Within MACE-MPA-0 (machine-learned potential), monoclinic In<sub>3</sub>Sc<sub>5</sub> (C2/m) (remark: doubtful) is found to have a G<sub>Hill</sub> of 34.22 GPa, an aggregate Young's modulus Y (VRH) of 86.96 GPa, an E − E(P4/mmm) of -13.81 meV/atom, a Poisson's ratio (Voigt–Reuss–Hill average) of 0.271, a longitudinal acoustic velocity (polycrystalline average) of 4.697 km/s and a transverse acoustic velocity v<sub>T</sub> in polycrystalline form of 2.634 km/s.
Within DFT-PBEsol, SrAsP2 (P-1) is found to have a G<sub>Hill</sub> of 27.19 GPa, an aggregate Young's modulus Y (VRH) of 68.90 GPa, a Poisson's ratio (Voigt–Reuss–Hill average) of 0.267, a longitudinal acoustic velocity (polycrystalline average) of 4.572 km/s and a transverse acoustic velocity v<sub>T</sub> in polycrystalline form of 2.578 km/s.
Within MACE-MPA-0 (machine-learned potential), orthorhombic CuPd<sub>2</sub>Mo (Fmmm) is found to have a G<sub>Hill</sub> of 80.90 GPa, an aggregate Young's modulus Y (VRH) of 212.3 GPa, a second-order elastic constant C<sub>11</sub> of 249.6 GPa, a second-order elastic constant C<sub>12</sub> of 162.8 GPa, a second-order elastic constant C<sub>13</sub> of 145.7 GPa and a second-order elastic constant C<sub>33</sub> of 291.3 GPa.
Within MACE-MPA-0 (machine-learned potential), tetragonal Au<sub>3</sub>CuZr<sub>2</sub> (P4mm) is found to have a G<sub>Hill</sub> of 23.03 GPa, an aggregate Young's modulus Y (VRH) of 65.46 GPa, a second-order elastic constant C<sub>11</sub> of 139.1 GPa, a second-order elastic constant C<sub>12</sub> of 137.6 GPa, a second-order elastic constant C<sub>13</sub> of 117.4 GPa and a second-order elastic constant C<sub>33</sub> of 257.1 GPa.
Within PET-OMat-S (machine-learned potential), monoclinic Ir<sub>4</sub>Co<sub>4</sub>RhNb<sub>3</sub> (P2/m) is found to have a G<sub>Hill</sub> of 147.9 GPa, an aggregate Young's modulus Y (VRH) of 372.5 GPa, a Poisson's ratio (Voigt–Reuss–Hill average) of 0.259, a longitudinal acoustic velocity (polycrystalline average) of 5.738 km/s, a transverse acoustic velocity v<sub>T</sub> in polycrystalline form of 3.272 km/s and a Debye temperature Θ<sub>D</sub> from the average sound velocity of 450.4 K.
orthorhombic Ni<sub>6</sub>MnFe<sub>5</sub> (Immm) was studied in SevenNet-l3i5 (machine-learned potential), where its G<sub>Hill</sub> equals 71.93 GPa, its aggregate Young's modulus Y (VRH) equals 193.8 GPa, its Poisson's ratio (Voigt–Reuss–Hill average) equals 0.347, its longitudinal acoustic velocity (polycrystalline average) equals 6.027 km/s, its transverse acoustic velocity v<sub>T</sub> in polycrystalline form equals 2.918 km/s and its Debye temperature Θ<sub>D</sub> from the average sound velocity equals 435.9 K.
orthorhombic Pd<sub>3</sub>CuIr<sub>4</sub> (Fmm2) was studied in PET-OMat-S (machine-learned potential), where its G<sub>Hill</sub> equals 83.96 GPa, its aggregate Young's modulus Y (VRH) equals 226.2 GPa, its Poisson's ratio (Voigt–Reuss–Hill average) equals 0.347, its longitudinal acoustic velocity (polycrystalline average) equals 4.659 km/s, its transverse acoustic velocity v<sub>T</sub> in polycrystalline form equals 2.256 km/s and its Debye temperature Θ<sub>D</sub> from the average sound velocity equals 309.6 K.
Within MEAM (force field), tetragonal Mg (I4/mmm) (remark: doubtful: it relaxed to a cell whose proportions differ from the given one's by over 8%) is found to have a G<sub>Hill</sub> of 18.68 GPa, an aggregate Young's modulus Y (VRH) of 48.07 GPa, a second-order elastic constant C<sub>11</sub> of 46.79 GPa, a second-order elastic constant C<sub>12</sub> of 32.86 GPa, a second-order elastic constant C<sub>44</sub> of 35.25 GPa and a Poisson's ratio (Voigt–Reuss–Hill average) of 0.286. In experiments on Mg (P63/mmc), the Young's modulus is 44.1 GPa (298 K) and the Poisson's ratio is 0.291 (293 K, isotropic aggregate). In experiments on Mg (hexagonal, P63/mmc), the shear modulus is 17.7 GPa.
Within PET-MAD-S 1.6 (machine-learned potential), hexagonal Hf<sub>3</sub>GeC<sub>2</sub> (P6<sub>3</sub>/mmc) is found to have a G<sub>Hill</sub> of 114.6 GPa, an aggregate Young's modulus Y (VRH) of 282.4 GPa, a second-order elastic constant C<sub>11</sub> of 312.7 GPa, a second-order elastic constant C<sub>12</sub> of 93.29 GPa, a second-order elastic constant C<sub>13</sub> of 123.0 GPa and a second-order elastic constant C<sub>33</sub> of 276.2 GPa.
orthorhombic AlMg<sub>3</sub>NiCe (Cmcm) was studied in MACE-MPA-0 (machine-learned potential), where its G<sub>Hill</sub> equals 21.84 GPa, its aggregate Young's modulus Y (VRH) equals 56.49 GPa, its Poisson's ratio (Voigt–Reuss–Hill average) equals 0.293, its longitudinal acoustic velocity (polycrystalline average) equals 4.382 km/s, its transverse acoustic velocity v<sub>T</sub> in polycrystalline form equals 2.370 km/s and its Debye temperature Θ<sub>D</sub> from the average sound velocity equals 284.2 K.
Within MACE-MPA-0+D3(BJ) (machine-learned potential), Bi2LaGaO6 (R3) is found to have a G<sub>Hill</sub> of 13.91 GPa, an aggregate Young's modulus Y (VRH) of 39.78 GPa, a second-order elastic constant C<sub>11</sub> of 152.0 GPa, a second-order elastic constant C<sub>12</sub> of 131.3 GPa, a second-order elastic constant C<sub>13</sub> of 58.14 GPa and a second-order elastic constant C<sub>33</sub> of 107.4 GPa.
monoclinic Pd<sub>2</sub>Co<sub>3</sub>Ni<sub>2</sub> (C2/m) was studied in EAM (force field), where its G<sub>Hill</sub> equals 54.21 GPa, its aggregate Young's modulus Y (VRH) equals 146.6 GPa, its Poisson's ratio (Voigt–Reuss–Hill average) equals 0.352, its longitudinal acoustic velocity (polycrystalline average) equals 4.934 km/s, its transverse acoustic velocity v<sub>T</sub> in polycrystalline form equals 2.355 km/s and its Debye temperature Θ<sub>D</sub> from the average sound velocity equals 341.6 K.
tetragonal Sn4SSeTe2 (P4/mmm, tetragonal) was studied in SevenNet-l3i5 (machine-learned potential), where its G<sub>Hill</sub> equals 20.61 GPa, its aggregate Young's modulus Y (VRH) equals 53.34 GPa, its second-order elastic constant C<sub>11</sub> equals 70.37 GPa, its second-order elastic constant C<sub>12</sub> equals 45.83 GPa, its second-order elastic constant C<sub>13</sub> equals 13.58 GPa and its second-order elastic constant C<sub>33</sub> equals 102.1 GPa.
Within PET-OMat-S (machine-learned potential), rhombohedral Al<sub>4</sub>PtCo<sub>2</sub> (R3m) (R3m-ordered, unlike-pair fraction 75%) is found to have a G<sub>Hill</sub> of 82.47 GPa, an aggregate Young's modulus Y (VRH) of 208.4 GPa, a maximum zone-centre vibrational frequency of the computational cell of 373.6 1/cm, a relative energy taking the R-3m atomic ordering with 100% unlike-species pairs as zero of -26.03 meV/atom, a Poisson's ratio (Voigt–Reuss–Hill average) of 0.264 and a longitudinal acoustic velocity (polycrystalline average) of 5.975 km/s.
Within DFT-PBEsol, trigonal Lu<sub>2</sub>S<sub>2</sub>Te (P-3m1) is found to have a G<sub>Hill</sub> of 25.23 GPa, an aggregate Young's modulus Y (VRH) of 67.56 GPa, a second-order elastic constant C<sub>11</sub> of 95.67 GPa, a second-order elastic constant C<sub>12</sub> of 61.57 GPa and a second-order elastic constant C<sub>13</sub> of 52.73 GPa.
orthorhombic Nb<sub>5</sub>TaC<sub>6</sub> (Amm2) was studied in PET-OMat-S (machine-learned potential), where its G<sub>Hill</sub> equals 85.12 GPa, its aggregate Young's modulus Y (VRH) equals 230.8 GPa, its Poisson's ratio (Voigt–Reuss–Hill average) equals 0.356, its longitudinal acoustic velocity (polycrystalline average) equals 6.700 km/s, its transverse acoustic velocity v<sub>T</sub> in polycrystalline form equals 3.171 km/s and its Debye temperature Θ<sub>D</sub> from the average sound velocity equals 467.5 K.